First-principles data

crystal; theory; remark; reaction barrier referenced to the separately adsorbed reactants [eV]
cyclo[C(CC)CCHCHCHCH](ads) + O(ads) → cyclo[C(CC)CCCHCHCH](ads) + OH(ads) on Ru(10-15); optB88-vdW//rev-vdW-DF2; the same calculation in rev-vdW-DF2 missed its lab check; 1.88